We ran RPBE ΔSCF on r²SCAN+rVV10 geometries on a surface Co atom (bonded to 7 Si, and to Si of the adsorbate; 0.5 Å below the adsorbate-free surface's top heavy atom) beside intact adsorbed SiH3 on bare CoSi2(111), ending in a Si-Co-Si trilayer (coverage 0.91 per nm²) (remark: its lab check passed, but had no case like this; its calibration, in a metal, may not carry over) and found that its BE(Co 2p3/2) relative to the Fermi edge with single-line experimental calibration is 778.76 eV. We ran PBEsol ΔSCF on r²SCAN+rVV10 geometries on a surface Co atom (bonded to 9 Co, and to Cl of the adsorbate; 0.1 Å above the adsorbate-free surface's top heavy atom; one of 4 alike) beside intact adsorbed WCl5 on pristine cobalt (0001) substrate (θ = 1.19 nm⁻²) (remark: its lab check passed, but had no case like this; its calibration, in a metal, may not carry over; about the mean of a spin-split line) and found that its BE(Co 2p3/2) relative to the Fermi edge with single-line experimental calibration is 778.11 eV.